Task: estimate the MS1 result for NbIr4 [I4/m].
Answer: volume 14.5 Å³/atom

Q: What does TPSS give for TaW5 [Cmmm]?
A: The calculated band gap is 0.00 eV.

Q: What does r2SCAN+D3(BJ) give for AlB3N4 [P-4m2]?
A: The calculated band gap is 3.97 eV.

Q: What does AM05 give for Cd4SnTe5 [R3m]?
A: The formation energy is -0.27 eV/atom.

Q: What does r2SCAN give for ZnSiAs2 [R3m] (remark: without LO-TO splitting)?
A: The highest zone-center phonon is 441 cm-1.

Q: What does LDA give for Ti2GaN [R3m] (remark: without LO-TO splitting)?
A: The highest zone-center phonon is 632 cm-1.

Q: What does PBEsol give for Ta2WRu [Fm-3m]?
A: The electrons' mean free path at 300 K is 30.83 nm.

Task: estimate the revPBE0 result for ordered AgGaS1.5Te0.5 [C2].
Answer: elastic Debye temperature 231.9 K

Task: estimate the GAM result for Ge8SSe3Te4 [R-3m].
Answer: electron effective mass 0.15 m_e

Task: estimate the GFN1-xTB (tight binding) result for ordered AlP0.4As0.4Sb0.2 [Imm2].
Answer: volume 22.2 Å³/atom

Q: What does PBEsol give for ordered KIBr0.5Cl0.5 [P1]?
A: The calculated band gap is 1.86 eV.

Task: estimate the PET-MAD-S 1.6 (machine-learned potential) result for InAl5AsSb5 [P3m1] (remark: without LO-TO splitting).
Answer: highest zone-center phonon 353 cm-1

Task: estimate the Buckingham (force field) result for TiO2-II (+2.4% strain along [010], no Poisson relaxation).
Answer: energy relative to the unstrained cell 6.122 meV/atom and uniaxial stress, positive in tension 7.978 GPa

Task: estimate the PBEsol result for TiNbCo6 [P4/mmm].
Answer: elastic constant C13 178.8 GPa, elastic constant C33 274.1 GPa, elastic constant C44 133.6 GPa, largest spin moment on one atom 1.256 μB, Poisson's ratio (Hill average) 0.309 and longitudinal speed of sound in a polycrystal 6.223 km/s

Q: What does PET-MAD-S 1.6 (machine-learned potential) give for Sn2HfTe6 [C2/m] (remark: doubtful: it includes the strain energy of another functional's geometry)?
A: The formation energy is -0.38 eV/atom.

Q: What does PBEsol give for ordered In0.4Ga0.6P0.8As0.2 [Imm2]?
A: The hole mass (harmonic mean over directions) is 0.150 m_e, the shear modulus (Hill average) is 41.26 GPa, the Young's modulus (Hill average) is 104.2 GPa, the highest zone-centre vibration of the computed cell is 366.3 cm⁻¹, the Poisson's ratio (Hill average) is 0.263 and the Vickers hardness (empirical estimate) is 6.230 GPa.

Task: estimate the HSE06 result for Al2BPAs2 [P3m1] (+1% biaxial strain in the (0001) plane, other dimensions held).
Answer: calculated smallest direct gap 1.056 eV

Q: What does MACE-MPA-0+D3(BJ) (machine-learned potential) give for ordered Mg2PbSe2.5S0.5 [C2/m]?
A: The formation energy is -1.07 eV/atom.

Q: What does HSE06 give for NaLi2Zr3Rh3Sn3 [Imm2] (at 3 GPa)?
A: The calculated smallest direct gap is 1.821 eV.

Task: estimate the PBEsol result for ordered Cd0.8Hg0.2Te [R3m].
Answer: hole mass (harmonic mean over directions) 0.081 m_e

Q: What does PET-MAD-S 1.6 (machine-learned potential) give for YTiN2 [R-3m]?
A: The shear modulus (Hill average) is 147.9 GPa, the Young's modulus (Hill average) is 354.7 GPa, the elastic constant C11 is 369.1 GPa, the elastic constant C12 is 97.92 GPa, the elastic constant C13 is 105.1 GPa and the elastic constant C33 is 418.1 GPa.

Q: What does PBEsol give for ScInGaAl3P6 [P3]?
A: The longitudinal speed of sound in a polycrystal is 6.106 km/s, the transverse speed of sound in a polycrystal is 3.026 km/s and the elastic Debye temperature is 360.8 K.

Task: estimate the HLE17 result for Ba2AlTaO6 [Fm-3m] (pressure: 15 GPa).
Answer: calculated band gap 3.88 eV

Task: estimate the MACE-MPA-0 (machine-learned potential) result for Mn2WCo3Pt3Ni3 [P-1].
Answer: bulk modulus 212 GPa